[PBE+D3(BJ)] rhombohedral Sb₂STe₂ [R3m], freestanding sheet, 1 layer thick (remark: doubtful): electron affinity = 3.9 eV
[LDA] Pb2SSe [Pmn21], (100) surface, 4.3 Å film: electron affinity = 3.5 eV
[LDA] Mo₄Te₃SSe₄, freestanding sheet (remark: doubtful): electron affinity = 4.0 eV
[PBEsol] cubic NiLuP (110) [F-43m], thickness t = 8.2 Å: electron affinity = 3.2 eV